Simulation summary

Crystal & Space group & System & Theory & Remark & Result \\
\hline
monoclinic HfO₂(-111) hydroxylated to 2.3 bridged and 2.3 terminal OH groups/nm² & - & Si atom (in SiH3; bonded to 3 H, and to 2 O of the surface) of the adsorbed product of the step O-H* + SiH3(NSi2H6) → O-SiH3* + disilazane, θ = 0.76 nm⁻² & r2SCAN ΔSCF on r2SCAN+rVV10 geometries & not checked against measurements; the product may have lower forms & core-level Si 2p3/2 binding-energy shift (relative to Si bonded to 3 H and N in gaseous SiH3(NSi2H6)) -0.92 eV; initial-state part of the Si 2p3/2 shift (relative to Si bonded to 3 H and N in gaseous SiH3(NSi2H6)) 0.48 eV; final-state (screening) part of the Si 2p3/2 shift (relative to Si bonded to 3 H and N in gaseous SiH3(NSi2H6)) -1.40 eV \\
a Si dangling bond (backed by three C) with added CH3 near the interface of SiO2 on the polar faces of 4H-SiC & - & 0.8 Å into the 4H-SiC from interface 1, the Si face, (0001), of 4H-SiC against SiO2 & HISS & one site in one model; shallow levels aren't counted; a lower structure may be missing; its depth differs with its charge & stable charge across the gap of 4H-SiC 0.00 e \\
ferroelectric o-phase (Pca21) Hf₀.₅Zr₀.₅O₂ (001) layer between two grounded O-terminated RuO₂ (100) contacts & - & 10 cation planes thick, ordered alloy, rutile RuO2 strained to fit the film, abrupt single-domain model, polarization counted from cubic fluorite & r2SCAN+rVV10 & not checked against measurements & lower principal strain of the electrode to fit the film (positive if tensile) -4.0 %; higher principal strain of the electrode to fit the film (positive if tensile) -1.3 % \\
elemental ruthenium & No. 194 & interstitial O paired with Ti substituting for Ru, 96-site supercell, pair separation 2.74 Å, 3 common host neighbors, O coordinated by 4 Ru & r2SCAN & not checked against measurements; may not be converged with the k-mesh & binding energy (positive if they attract) 0.050 eV \\